Calculated properties

crystal; space group; theory; result
ordered YGa1.5Al0.5; No. 8; r2SCAN meta-GGA; "electrons per atom (filled shells, Y 4d) 2.2; band centre from the Fermi level (filled shells, Y 4d) -2.02 eV; electrons per atom (filled shells, Ga 4s) 1.0; band centre from the Fermi level (filled shells, Ga 4s) -6.79 eV; electrons per atom (filled shells, Ga 4p) 2.2; band centre from the Fermi level (filled shells, Ga 4p) -2.95 eV"
ScFe2Si2; No. 57; r2SCAN meta-GGA; "electrons per atom (filled shells, Sc 3d) 2.0; band centre from the valence band top (filled shells, Sc 3d) -2.51 eV; electrons per atom (filled shells, Fe 3d) 7.0; band centre from the valence band top (filled shells, Fe 3d) -2.21 eV; electrons per atom (filled shells, Si 3p) 3.0; band centre from the valence band top (filled shells, Si 3p) -3.94 eV"
MgRhPuO6; No. 163; r2SCAN+U; "electrons per atom (filled shells, O 2p) 4.7; band centre from the valence band top (filled shells, O 2p) -3.49 eV"
Ti6ZnSb; No. 200; r2SCAN meta-GGA; "electrons per atom (filled shells, Sb 5p) 3.8; band centre from the Fermi level (filled shells, Sb 5p) -4.17 eV"
SrAu2Ga3; No. 12; r2SCAN meta-GGA; "electrons per atom (filled shells, Au 5d) 9.6; band centre from the Fermi level (filled shells, Au 5d) -5.21 eV; electrons per atom (filled shells, Ga 4s) 1.4; band centre from the Fermi level (filled shells, Ga 4s) -6.11 eV; electrons per atom (filled shells, Ga 4p) 2.2; band centre from the Fermi level (filled shells, Ga 4p) -3.37 eV"
Ba5Y; No. 123; r2SCAN meta-GGA; "electrons per atom (filled shells, Ba 5p) 6.0; band centre from the Fermi level (filled shells, Ba 5p) -14.54 eV; electrons per atom (filled shells, Y 4d) 2.1; band centre from the Fermi level (filled shells, Y 4d) -0.51 eV"
C18H32CuN2O16; No. 2; r2SCAN+rVV10; "electrons per atom (filled shells, N 2p) 3.5; band centre from the valence band top (filled shells, N 2p) -7.24 eV; electrons per atom (filled shells, H 1s) 0.5; band centre from the valence band top (filled shells, H 1s) -6.46 eV; electrons per atom (filled shells, Cu 3d) 9.2; band centre from the valence band top (filled shells, Cu 3d) -1.88 eV"
MnFe2; No. 12; r2SCAN meta-GGA; "electrons per atom (filled shells, Mn 3d) 5.7; band centre from the Fermi level (filled shells, Mn 3d) -2.78 eV; electrons per atom (filled shells, Fe 3d) 6.8; band centre from the Fermi level (filled shells, Fe 3d) -2.56 eV"
Pt2AuGe4; No. 12; r2SCAN meta-GGA; "electrons per atom (filled shells, Pt 5d) 8.9; band centre from the Fermi level (filled shells, Pt 5d) -4.38 eV; electrons per atom (filled shells, Au 5d) 9.6; band centre from the Fermi level (filled shells, Au 5d) -4.94 eV; electrons per atom (filled shells, Ge 4s) 1.6; band centre from the Fermi level (filled shells, Ge 4s) -8.66 eV"
Ca5CuGa4; No. 123; r2SCAN meta-GGA; "electrons per atom (filled shells, Cu 3d) 9.9; band centre from the Fermi level (filled shells, Cu 3d) -2.60 eV; electrons per atom (filled shells, Ga 4s) 1.6; band centre from the Fermi level (filled shells, Ga 4s) -5.87 eV; electrons per atom (filled shells, Ga 4p) 2.7; band centre from the Fermi level (filled shells, Ga 4p) -1.49 eV"
La8Cu2Zn; C2/m; r2SCAN meta-GGA; "electrons per atom (filled shells, Zn 3d) 9.9; band centre from the Fermi level (filled shells, Zn 3d) -7.16 eV"
Ta2PtTe6; C2/m; r2SCAN+rVV10; "electrons per atom (filled shells, Pt 5d) 9.0; band centre from the Fermi level (filled shells, Pt 5d) -3.21 eV; electrons per atom (filled shells, Ta 5d) 4.0; band centre from the Fermi level (filled shells, Ta 5d) -2.72 eV; electrons per atom (filled shells, Te 5s) 1.8; band centre from the Fermi level (filled shells, Te 5s) -11.47 eV"
Nb6VSn; No. 200; r2SCAN meta-GGA; "electrons per atom (filled shells, Nb 4d) 4.3; band centre from the Fermi level (filled shells, Nb 4d) -1.82 eV; electrons per atom (filled shells, V 3d) 3.7; band centre from the Fermi level (filled shells, V 3d) -1.31 eV; electrons per atom (filled shells, Sn 5s) 1.2; band centre from the Fermi level (filled shells, Sn 5s) -8.54 eV"
La17Al4Si9N33; No. 216; r2SCAN meta-GGA; "electrons per atom (filled shells, Si 3p) 1.0; band centre from the valence band top (filled shells, Si 3p) -3.95 eV; electrons per atom (filled shells, N 2p) 4.2; band centre from the valence band top (filled shells, N 2p) -2.14 eV"
h-MgO; P63/mmc; r2SCAN meta-GGA; "electrons per atom (filled shells, O 2p) 5.5; band centre from the valence band top (filled shells, O 2p) -1.84 eV"
Ca2PbI6; No. 166; r2SCAN+rVV10; "electrons per atom (filled shells, Pb 6s) 2.0; band centre from the valence band top (filled shells, Pb 6s) -6.75 eV; electrons per atom (filled shells, Pb 6p) 1.6; electrons per atom (filled shells, I 5p) 5.5; band centre from the valence band top (filled shells, I 5p) -1.57 eV"